Computed values

Crystal, Space group, Case, Functional, Remark, Result
Nb2S, "C2/m, No. 12", "selenium substituting for sulfur (SeS) (site 1 of 2), site fraction 1/12", GFN1-xTB (tight binding), -, DOS near EF (about ±0.4 eV) 1.609 states/eV per atom
Ba2Ag2Zn4GaPb, C2, -, r2SCAN, -, DOS near EF (about ±0.4 eV) 0.462 states/eV per atom; enthalpy of mixing ΔH_mix from the Imm2 end members BaAgZn2Ga and BaAgZn2Pb -12.93 meV/atom
Nb6MoSn, Pm-3, "neutral Nb-on-Mo antisite, 32-atom cell", HSE12s, -, DOS near EF (about ±0.4 eV) 0.600 states/eV per atom
Hf2ZrTiN4, "P3m1, No. 156", "carbon substituting for nitrogen (CN) (next to 6 Hf), site fraction 1/16", r2SCAN, -, DOS near EF (about ±0.4 eV) 0.272 states/eV per atom
HfCo6As4, "P-6m2, No. 187", "neutral oxygen interstitial (O_i), supercell size: 33 atoms", HSE06, -, DOS near EF (about ±0.4 eV) 0.443 states/eV per atom
HfZr4TiN6, "P3m1, No. 156", -, PBEsol, -, DOS near EF (about ±0.4 eV) 0.346 states/eV per atom
Si8C7Ge, "Pmm2, No. 25", "neutral silicon monovacancy (VSi) (site 3 of 6), supercell size: 64 atoms", OFR2, -, DOS near EF (about ±0.4 eV) 0.138 states/eV per atom
PtAu3, "Pmm2, No. 25", "neutral gold monovacancy (VAu) (site 3 of 3), supercell size: 32 atoms", r²SCAN+rVV10, -, DOS near EF (about ±0.4 eV) 0.420 states/eV per atom
TiNb2V2B6, Cmmm, -, r2SCAN, -, DOS near EF (about ±0.4 eV) 0.248 states/eV per atom
Li3Tl, "Fm-3m, No. 225", -, MS1, -, DOS near EF (about ±0.4 eV) 0.381 states/eV per atom
antiperovskite La3InO, "Pm-3m, No. 221", "bismuth substituting for indium (BiIn), site fraction 1/8", PBEsol, doubtful, DOS near EF (about ±0.4 eV) 0.762 states/eV per atom
ScOsGe, P-62m, "As substituting for Ge (next to 6 Os and 3 Sc), 1 in 9", r2SCAN, -, DOS near EF (about ±0.4 eV) 0.305 states/eV per atom
Ni2Cu3, "C2/m, No. 12", -, PBEsol, -, DOS near EF (about ±0.4 eV) 1.026 states/eV per atom; near-EF spin polarization -13.18 %; largest local spin magnetic moment μ_spin 0.156 μB
Ta2PdAl3, "P63/mmc, No. 194", "neutral aluminum monovacancy (VAl), supercell size: 36 atoms", r²SCAN+SOC, -, DOS near EF (about ±0.4 eV) 0.490 states/eV per atom
Ti2Nb3Ta2C7, Cm, "neutral Ta-on-Ti antisite (site 2 of 2), 42-atom cell", MS-B86bl, -, DOS near EF (about ±0.4 eV) 0.321 states/eV per atom
Fe7Co5Pd2, P4/mmm, "Zn substituting for Fe (site 3 of 4), 14.3% Zn", r²SCAN-L, -, DOS near EF (about ±0.4 eV) 0.627 states/eV per atom; near-EF spin polarization -57.93 %; net spin magnetisation per cell 25.76 μB; largest local spin magnetic moment μ_spin 2.935 μB
HfTaFe4, "F-43m, No. 216", -, HISS, -, DOS near EF (about ±0.4 eV) 0.326 states/eV per atom; near-EF spin polarization 75.75 %; Voigt–Reuss–Hill shear modulus 84.47 GPa; Hill-averaged Young's modulus 215.2 GPa; elastic stiffness constant C11 291.6 GPa; elastic stiffness constant C12 92.00 GPa
NbTi3O8, "Cm, No. 8", "neutral titanium monovacancy (VTi) (site 1 of 3), supercell size: 36 atoms", PBEsol, -, DOS near EF (about ±0.4 eV) 0.402 states/eV per atom
W2TiMoSe8, "Pmm2, No. 25", -, HSE06, -, DOS near EF (about ±0.4 eV) 0.197 states/eV per atom
Zr2WGe2, "P4/mbm, No. 127", "tantalum substituting for zirconium (TaZr), site fraction 1/12", HSE06, -, DOS near EF (about ±0.4 eV) 0.280 states/eV per atom
TaNb2, "Cmmm, No. 65", "neutral hydrogen interstitial (H_i), supercell size: 24 atoms", PBEsol, -, DOS near EF (about ±0.4 eV) 1.243 states/eV per atom
Ga2AlP2As, "Fmmm, No. 69", -, HSE06, -, DOS near EF (about ±0.4 eV) 0.356 states/eV per atom
NbMoS2Se2, -, atomically thin sheet, r²SCAN+SOC, -, DOS near EF (about ±0.4 eV) 0.511 states/eV per atom
Ba2YAg3Bi4, "P-4m2, No. 115", "neutral antisite bismuth on the silver sublattice (BiAg) (4-fold site), supercell size: 30 atoms", rev-vdW-DF2, -, DOS near EF (about ±0.4 eV) 0.339 states/eV per atom
Ru4Al, I4/m, -, HSE06, -, DOS near EF (about ±0.4 eV) 0.827 states/eV per atom
HfMn2Pt9, "P4/mmm, No. 123", "neutral platinum monovacancy (VPt) (site 4 of 4), supercell size: 24 atoms", PBEsol, -, DOS near EF (about ±0.4 eV) 0.694 states/eV per atom; near-EF spin polarization 30.56 %; net spin magnetisation per cell 16.68 μB; largest local spin magnetic moment μ_spin 3.846 μB
LaIrO4, P21/c, "Rh substituting for Ir, 1 in 4", HSE06, "doubtful: the cells may be in different spin or electronic states, so their differences needn't come from the stated change", DOS near EF (about ±0.4 eV) 0.035 states/eV per atom
Mg2YPd4Zn, "R-3m, No. 166", -, MS-B86bl, -, DOS near EF (about ±0.4 eV) 0.418 states/eV per atom
Ti3TaC2, "R-3m, No. 166", -, HSE06, -, DOS near EF (about ±0.4 eV) 0.522 states/eV per atom
LaIrAl2, "R3m, No. 160", -, r2SCAN, -, DOS near EF (about ±0.4 eV) 0.657 states/eV per atom
V2RhPt, "Cmmm, No. 65", "neutral antisite vanadium on the platinum sublattice, supercell size: 32 atoms", HSEsol, -, DOS near EF (about ±0.4 eV) 0.670 states/eV per atom
TaMo6, "R-3, No. 148", -, HISS, -, DOS near EF (about ±0.4 eV) 0.375 states/eV per atom